Li4RuH6 [R-3c], at 300 K
functional: r2SCAN
phononic part of the thermal conductivity for heat flow along the crystallographic a axis: 3.1 W/m-K
lattice contribution to the b-axis thermal conductivity: 3.1 W/m-K
κ_L,c: 4.1 W/m-K

SrP2 [P21/c], at 300 K
functional: r2SCAN
phononic part of the thermal conductivity for heat flow along the crystallographic a axis: 1.6 W/m-K
lattice contribution to the b-axis thermal conductivity: 1.3 W/m-K
κ_L,c: 1.4 W/m-K

tetragonal strontium hydride chloride (SrHCl) [P4/nmm, tetragonal], at 300 K
functional: r2SCAN
phononic part of the thermal conductivity for heat flow along the crystallographic a axis: 4.9 W/m-K
lattice contribution to the b-axis thermal conductivity: 4.9 W/m-K
κ_L,c: 3.2 W/m-K

orthorhombic CuCoGaO4 [Imma, orthorhombic], at 300 K
functional: r2SCAN+U
lattice thermal conductivity (k_L): 30 W/m-K
isotopically pure lattice thermal conductivity: 30 W/m-K
lattice thermal conductivity at a grain size of 100 nm: 12 W/m-K
phonon thermal diffusivity: 9.5 mm²/s
C_V per unit volume: 3.10 MJ/(m³ K)
heat-capacity-weighted anharmonic phonon linewidth as a percentage of frequency: 1.1

Ba6Te5Se [C2/m], at 600 K
functional: r2SCAN+rVV10
lattice thermal conductivity (k_L): 2.3 W/m-K
isotopically pure lattice thermal conductivity: 2.3 W/m-K
lattice thermal conductivity at a grain size of 100 nm: 1.8 W/m-K
phonon thermal diffusivity: 2.3 mm²/s
C_V per unit volume: 0.98 MJ/(m³ K)
heat-capacity-weighted anharmonic phonon linewidth as a percentage of frequency: 2.7

monoclinic Zn2P2S7 [C2, monoclinic], at 600 K
functional: r2SCAN
lattice thermal conductivity (k_L): 2.3 W/m-K
isotopically pure lattice thermal conductivity: 2.3 W/m-K
lattice thermal conductivity at a grain size of 100 nm: 1.6 W/m-K
phonon thermal diffusivity: 1.3 mm²/s
C_V per unit volume: 1.83 MJ/(m³ K)
heat-capacity-weighted anharmonic phonon linewidth as a percentage of frequency: 4.5

trigonal ZnNiMnF6 [P-31c, trigonal], at 300 K
functional: r2SCAN+U
phononic part of the thermal conductivity for heat flow along the crystallographic a axis: 5.9 W/m-K
lattice contribution to the b-axis thermal conductivity: 5.9 W/m-K
κ_L,c: 4.6 W/m-K

ScSeS [P-1], at 600 K
functional: r2SCAN
phononic part of the thermal conductivity for heat flow along the crystallographic a axis: 1.6 W/m-K
lattice contribution to the b-axis thermal conductivity: 1.6 W/m-K
κ_L,c: 1.3 W/m-K

alpha-titanium nitride bromide, at 600 K
functional: r2SCAN+rVV10
lattice thermal conductivity (k_L): 4.7 W/m-K
isotopically pure lattice thermal conductivity: 4.7 W/m-K
lattice thermal conductivity at a grain size of 100 nm: 3.7 W/m-K
phonon thermal diffusivity: 2.2 mm²/s
C_V per unit volume: 2.13 MJ/(m³ K)
heat-capacity-weighted anharmonic phonon linewidth as a percentage of frequency: 4.7

Ruddlesden–Popper LiLaTiO4, at 300 K
functional: r2SCAN
lattice thermal conductivity (k_L): 6.3 W/m-K
isotopically pure lattice thermal conductivity: 6.4 W/m-K
lattice thermal conductivity at a grain size of 100 nm: 4.8 W/m-K
phonon thermal diffusivity: 2.4 mm²/s
C_V per unit volume: 2.62 MJ/(m³ K)
heat-capacity-weighted anharmonic phonon linewidth as a percentage of frequency: 2.6

trigonal MnPtGeO6 [P-31c, trigonal], at 300 K
functional: r2SCAN+U
phononic part of the thermal conductivity for heat flow along the crystallographic a axis: 16 W/m-K
lattice contribution to the b-axis thermal conductivity: 16 W/m-K
κ_L,c: 12 W/m-K

CaMgSnO4 [Imma], at 600 K
functional: r2SCAN
phononic part of the thermal conductivity for heat flow along the crystallographic a axis: 3.3 W/m-K
lattice contribution to the b-axis thermal conductivity: 5.3 W/m-K
κ_L,c: 3.4 W/m-K

hexagonal InGaS3 [P61, hexagonal], at 600 K
functional: r2SCAN
phononic part of the thermal conductivity for heat flow along the crystallographic a axis: 1.6 W/m-K
lattice contribution to the b-axis thermal conductivity: 1.6 W/m-K
κ_L,c: 2.1 W/m-K

Cd2Zn2Te3Se [C2], at 300 K
functional: r2SCAN+rVV10
phononic part of the thermal conductivity for heat flow along the crystallographic a axis: 4.4 W/m-K
lattice contribution to the b-axis thermal conductivity: 4.7 W/m-K
κ_L,c: 4.7 W/m-K

tetragonal SrCrF4 [I4/mcm, tetragonal], at 600 K
functional: r2SCAN+U
lattice thermal conductivity (k_L): 1.9 W/m-K
isotopically pure lattice thermal conductivity: 1.9 W/m-K
lattice thermal conductivity at a grain size of 100 nm: 1.6 W/m-K
phonon thermal diffusivity: 0.71 mm²/s
C_V per unit volume: 2.72 MJ/(m³ K)
heat-capacity-weighted anharmonic phonon linewidth as a percentage of frequency: 7.7

triclinic PtInF6 [P-1, triclinic], at 300 K
functional: r2SCAN
lattice thermal conductivity (k_L): 5.3 W/m-K
isotopically pure lattice thermal conductivity: 5.3 W/m-K
lattice thermal conductivity at a grain size of 100 nm: 4.2 W/m-K
phonon thermal diffusivity: 2.1 mm²/s
C_V per unit volume: 2.54 MJ/(m³ K)
heat-capacity-weighted anharmonic phonon linewidth as a percentage of frequency: 3.9